Computed values

We ran r2SCAN on substitutional Re on the Al site (ReAl) in AlN (remark: the spin is unsure) and found that its number of unpaired spins in charge state -2 is 0.0, its Re local moment for q = +3 (PAW sphere) is 0.74 Bohr magnetons, its Re local moment for q = +2 (PAW sphere) is 1.52 Bohr magnetons, its Re local moment for q = +1 (PAW sphere) is 0.80 Bohr magnetons and its Re local moment for q = -1 (PAW sphere) is 3.40 Bohr magnetons.
When Mg(allyl)(g) + e⁻ → Mg(g) + allyl⁻(g) is calculated with CCSD(T)//ωB97X-D3(BJ) (remark: not checked against measurements), the thermochemical threshold at 0 K is 0.10 eV.